Calculated properties

With PET-OMat-S (machine-learned potential), we obtain for substitutional In on the Sc site (InSc) (5-fold site) in Sc5Te3 (space group P-31m, No. 162) (1/30 substitution) a substitution energy of 0.96 eV.
With PBEsol, we obtain for a (100)-oriented surface of KGdTe4 (space group P4/nbm, No. 125) (film thickness 13.5 Å) a theoretical VBM–CBM gap of 0.62 eV.
Calculations on substitutional Te on the S site (TeS) in ordered Mg0.75Cd0.25S (space group P-43m, No. 215) (1/16 substitution) with r2SCAN yield a lattice parameter a of 5.760 Å, an avg. dopant–NN distance (4 neighbors) of 2.735 Å and a relative change in volume per atom of 2.421 %.
With LDA, we obtain for the (100) surface of K2CdSnS4 (space group I-4) (10.9 Å film) an electron affinity χ of 3.77 eV.
Calculations on Sr2V2O7 (space group C2/m, No. 12) with PBEsol yield a lowest zone-center optical phonon frequency (negative if imaginary) of 64.85 cm⁻¹.
Calculations on RhAsSe (space group P2_13, No. 198) with r2SCAN yield a speed of sound (longitudinal, polycrystalline) of 5.759 km/s, a transverse elastic wave velocity in the polycrystal of 3.392 km/s and a Debye temperature ΘD from the average sound velocity of 429.3 K.
With PBEsol, we obtain for Hf4SnC2Se (space group P-6m2, No. 187) a bulk modulus B of 157 GPa.
Calculations on IrPdCuGa (space group F-43m, No. 216) with r2SCAN yield a lattice parameter a of 5.994 Å, a theoretical density of 13.32 g/cm3, an average nearest-neighbor distance ⟨dNN⟩ of 2.595 Å and a shortest interatomic distance of 2.595 Å.
With r2SCAN, we obtain for a (11-20)-oriented surface of Ga4AlN2P3 (space group R3m, No. 160) (film thickness 3.6 Å) a valence band maximum below the vacuum level of 5.99 eV.
With LDA, we obtain for a (001)-oriented surface of MgIrO4 (space group P2_1/c, No. 14) (film thickness 7.5 Å) a theoretical VBM–CBM gap of 0.00 eV.
Calculations on a (11-20)-oriented film of V3PO7 (~8 Å thick, indexed on the ordered crystal's axes, outermost V replaced by Mn) with HISS yield a magnetic moment of 0.73 μ_B/atom.
With r2SCAN, we obtain for a neutral Hg vacancy in Cd2HgZnTe4 (space group Pm) (32-atom cell, from the pure elements) a formation enthalpy of 1.90 eV.
With HSE06, we obtain for a (001)-oriented surface of K4InBr5 (space group I4/m, No. 87) (film thickness 13.1 Å) a valence band maximum below the vacuum level of 5.50 eV.
With PBEsol, we obtain for Hg2InSe (space group C2/m, No. 12) a shortest interatomic distance of 2.672 Å.
Calculations on substitutional Sb on the Se site (SbSe) (3-fold site) in LaCuSe2 (space group P2_1/c, No. 14) (1/16 substitution) with PET-OMat-S (machine-learned potential) yield a substitution energy of 1.87 eV.
Calculations on neutral B in an interstitial position (B_i) in Nb4Ir3Rh (space group Pmmm, No. 47) (supercell of 32 atoms) with LDA yield a density of states within about 0.4 eV of the Fermi energy of 0.749 states/eV per atom.
Calculations on a (001)-oriented surface of Ti3MoC3 (space group Cmcm, No. 63) (film thickness 4.3 Å) with r2SCAN yield an electron work function of 3.84 eV.
Calculations on F substituting for O (6-fold site) in Ba2HoTaO6 (space group I4/m) (16.7% F) with PBEsol yield a lattice parameter a of 5.982 Å, a lattice parameter c of 8.617 Å, an avg. dopant–NN distance (2 neighbors) of 2.252 Å and a relative change in volume per atom of 4.535 %.
With PBEsol, we obtain for RbLiTeCl6 (space group P312, No. 149) an elastic constant C33 of 15.29 GPa, an elastic constant C44 of 6.31 GPa, a Poisson's ratio (Voigt–Reuss–Hill average) of 0.312, a speed of sound (longitudinal, polycrystalline) of 2.816 km/s, a transverse elastic wave velocity in the polycrystal of 1.471 km/s and a Debye temperature ΘD from the average sound velocity of 156.7 K.
Calculations on a (11-20)-oriented surface of LaAlWO6 (space group P312, No. 149) (film thickness 5.1 Å) with PBEsol yield a valence band maximum below the vacuum level of 7.42 eV.
With r2SCAN+rVV10, we obtain for substitutional vanadium on the Mo site (site 2 of 3) in WMo3S2Se6 (space group Pmm2, No. 25) (1/6 substitution) a lattice parameter a of 3.278 Å, a b of 12.77 Å, a lattice parameter c of 5.680 Å, an avg. dopant–NN distance (6 neighbors) of 2.440 Å and a relative change in volume per atom of -1.045 %.
Calculations on the (11-20) surface of HfCu2 (space group P6/mmm) (6.3 Å film) with optB88-vdW yield an electron work function of 4.60 eV.
Calculations on WMo3S6Te2 (space group P-6m2) with r2SCAN yield a theoretical energy separation between the highest filled and lowest empty states of 0.000 eV.
Calculations on a (001)-oriented surface of PuSb (space group Fm-3m, No. 225) (film thickness 12.3 Å) with mTASK yield a density of states within about 0.2 eV of the Fermi energy of 1.600 states/eV per atom, a spin polarisation in the vicinity of the Fermi level of 91.87 % and a largest on-site spin moment of 5.200 μ_B.
With r2SCAN+SOC, we obtain for a neutral Ag-on-Au antisite (AgAu) in Au2AgAl (space group P4/mmm, No. 123) (pure-element reservoirs, 32-atom supercell) a formation enthalpy of 0.35 eV.
With r2SCAN+rVV10, we obtain for a neutral Ta vacancy in TaRhCoZn (space group I-4m2) (32-atom cell) a density of states within about 0.4 eV of the Fermi energy of 0.493 states/eV per atom.
With BEEF-vdW, we obtain for substitutional Zn on the Ge site (Zn_Ge) in V6IrGe (space group Pm-3, No. 200) (1/4 substitution) a substitution energy of 1.11 eV.
With PET-OMat-S (machine-learned potential), we obtain for a (11-20)-oriented surface of LaNiCu2 (space group R3m, No. 160) (film thickness 4.1 Å) a surface formation energy of 1.24 J/m2.
Calculations on substitutional S on the Te site (STe) (3-fold site) in Sb4Te3 (space group R-3m, No. 166) (16.7% S doping) with B3LYP yield a theoretical largest spacing between adjacent energy levels near the Fermi level of 0.496 eV and a theoretical energy separation between the highest filled and lowest empty states of 0.496 eV.
Calculations on a neutral Ge-site vacancy (VGe) (8-fold site) in Ru3PtNi3Ge4 (space group P3m1, No. 156) (pure-element reservoirs, 33-atom supercell) with BEEF-vdW (remark: doubtful: it includes the strain energy of another functional's geometry) yield a formation enthalpy of 2.52 eV.
Calculations on substitutional Ge on the Al site (GeAl) (site 1 of 3) in InAl5 (space group P4/mmm, No. 123) (1/20 substitution) with r2SCAN yield a density of states within about 0.4 eV of the Fermi energy of 0.390 states/eV per atom.
With r2SCAN, we obtain for In3Sn5 (space group Pmmm, No. 47) a lattice parameter a of 4.455 Å, a b of 4.737 Å and a lattice parameter c of 10.21 Å.